[DFT (LDA)] Ag₃Al₂Cu(110) (P4mm), 4.3 Å thick film (remark: doubtful: it includes the strain energy of another functional's geometry): surface energy = 1.28 J/m²
[SevenNet-l3i5 (machine-learned potential)] Ga₆Sr(101) (P4/nbm), 7.2 Å thick film (remark: doubtful: the cells may differ in a second way, such as a distortion that only some of them made, so their differences needn't come from the stated change): surface energy = 0.49 J/m²
[r2SCAN+SOC] GeInMg₂Sr(100) (I4mm), 9.1 Å thick film: surface energy = 0.87 J/m²
[HISS] CaTiN2 (Pmmn), (100) surface, 5.4 Å film (remark: doubtful: it includes the strain energy of another functional's geometry): surface energy = 1.50 J/m²
[DFT-PBEsol] V2SiN2S2 (P-6m2), (11-20) surface, 4.5 Å film: surface energy = 1.83 J/m²
[DFT-r2SCAN] Sn2GeSe3 (P3m1), (11-20) surface, 4.1 Å film: surface energy = 0.15 J/m²
[r2SCAN-L] Se₈Sn₂Zr₃(110) (C2/m), 20.0 Å thick film (remark: doubtful: it includes the strain energy of another functional's geometry): surface energy = 0.35 J/m²
[DFT-HSE06] C₅Hf₃Zr₂(110) (I4/mmm), 4.6 Å thick film (remark: doubtful: it includes the strain energy of another functional's geometry): surface energy = 1.85 J/m²
[MS-B86bl] RuTa₄W(110) (P4/mmm), 9.0 Å thick film (remark: doubtful: it includes the strain energy of another functional's geometry): surface energy = 2.85 J/m²
[DFT-HSE06] AuBa₈In₂(001) (C2/m), 22.7 Å thick film (remark: doubtful: it includes the strain energy of another functional's geometry): surface energy = 0.41 J/m²
[r2SCAN+D3(BJ)] Hf2ZnC (R-3m), (11-20) surface, 9.7 Å film: surface energy = 2.71 J/m²
[DFT-r2SCAN] IrCuAl2 (Cmme), (110) surface, 6.4 Å film: surface energy = 1.78 J/m²